DFT results

r2SCAN+rVV10 run on C16H14IN5 (P21) finished: electrons per atom (filled shells, C 2p) = 2.8, band centre from the valence band top (filled shells, C 2p) = -4.80 eV, electrons per atom (filled shells, H 1s) = 0.7, band centre from the valence band top (filled shells, H 1s) = -5.67 eV, electrons per atom (filled shells, N 2p) = 3.3, band centre from the valence band top (filled shells, N 2p) = -4.74 eV